Computed values

zinc blende ZnS, Al incorporated on the Zn sublattice complexed with interstitial H ($\mathrm{Al_{Zn}}$–$\mathrm{H_{i}}$), in its lowest form at each charge / hybrid DFT (HSE06) (remark: the pair may not be bound; it may have changed its form; not checked against measurements) / formation energy shift for q = +2 at E$_{F}$ = E$_{V}$ under -2% in-plane biaxial strain on (001), energetically preferred orientation 217 meV